Calculated properties

Task: estimate the DFT (r2SCAN) result for AgTi3Se6 (space group R-3, No. 148).
Answer: Ag 4d projected DOS at the Fermi level (states/eV per Ag atom) 0.052, Ti 3d projected DOS at the Fermi level (states/eV per Ti atom) 1.21 and Se 4p projected DOS at the Fermi level (states/eV per Se atom) 0.10

Task: estimate the r²SCAN + spin-orbit coupling result for Ba3Si2As4 (space group C2/c, No. 15).
Answer: spin splitting of the valence band 0.00 meV, VB spin-splitting coefficient α 0.00 eV Å, energy separation of the spin-split conduction bands 0.00 meV and conduction band spin splitting parameter αc 0.00 eV Å

Task: estimate the DFT (r2SCAN) result for Nb2V3Ni (space group P63/mmc, No. 194).
Answer: N(EF) 1.09 per eV per atom

Q: What does hybrid DFT (HSE06) give for CsYbGeS3 (space group Cmcm, No. 63)?
A: The calculated band gap is 0.00 eV.

Q: What does DFT (r2SCAN) give for MgNiSn3 (space group C2/m)?
A: The size of the Ni NMR quadrupolar coupling CQ is 3.19 MHz and the max. NQR freq. (Ni) is 1.60 MHz.

Q: What does r²SCAN+rVV10 give for AuInZrTe3 (space group P21/m, No. 11)?
A: The gold 5d occupation number per atom is 9.6, the mean energy of the filled gold 5d states measured from the valence band edge is -5.05 eV, the indium 5s occupation number per atom is 1.8, the mean energy of the filled indium 5s states measured from the valence band edge is -4.07 eV, the indium 5p occupation number per atom is 1.2 and the zirconium 4d occupation number per atom is 2.9.

Task: estimate the DFT (r2SCAN) result for LaMg2Ru (space group Cmcm).
Answer: heat of formation -0.18 eV per atom

Q: What does DFT (r2SCAN) give for CrRh2O6 (space group P42/mnm, No. 136)?
A: The chromium 3d occupation number per atom is 4.0, the centroid of the occupied Cr 3d PDOS (EF = 0) is -3.21 eV, the rhodium 4d occupation number per atom is 6.9, the centroid of the occupied Rh 4d PDOS (EF = 0) is -3.42 eV, the oxygen 2p occupation number per atom is 4.8 and the centroid of the occupied O 2p PDOS (EF = 0) is -4.25 eV.

Task: estimate the r²SCAN+rVV10 result for FeGeOSe (space group Pca21, No. 29).
Answer: mh* (∥ a) 0.54 m0 and mh* along c 1.3 m0

Task: estimate the DFT (r2SCAN) result for Tl2PbOsO6 (space group R-3, No. 148) (remark: elastically unstable).
Answer: density 9.72 g/cm³

Q: What does DFT (r2SCAN) give for Sc3PdCu2 (space group P-3m1)?
A: The nearest-neighbour bond length d(Sc–Cu) is 2.76 Å and the nearest-neighbour bond length d(Sc–Pd) is 2.82 Å.

Task: estimate the DFT (r2SCAN) result for Ca2MgZn7 (space group P-4m2, No. 115).
Answer: interband ε2 at 0.5 eV 62, interband ε2 at 0.75 eV 35, interband ε2 at 1 eV 18, interband ε2 at 1.25 eV 15, interband ε2 at 1.5 eV 18 and interband ε2 at 2 eV 7.6

Q: What does DFT (r2SCAN) give for Ca2Ni3Sn2 (space group Pmma, No. 51)?
A: The 450 nm reflectance is 48 %, the 550 nm reflectance is 53 %, the 633 nm reflectance is 54 % and the 650 nm reflectance is 55 %.

Q: What does r²SCAN+rVV10 give for HfTe5 (space group Cmcm, No. 63)?
A: The second-order elastic constant C44 is 1.8 GPa, the second-order elastic constant C55 is 35.8 GPa and the second-order elastic constant C66 is 6.4 GPa.

Task: estimate the r²SCAN+rVV10 result for Rb4LiPa3S8 (space group R-3m, No. 166).
Answer: average partial charge on rubidium by Bader partitioning 0.79 e, average partial charge on lithium by Bader partitioning 0.92 e, average partial charge on protactinium by Bader partitioning 2.15 e and average partial charge on sulfur by Bader partitioning -1.32 e

Q: What does DFT (r2SCAN) give for Hf2FeRh (space group Fm-3m, No. 225)?
A: The density of states at the Fermi energy including spin-orbit interaction is 0.46 per eV per atom and the E_coh with spin-orbit coupling is 6.01 eV per atom.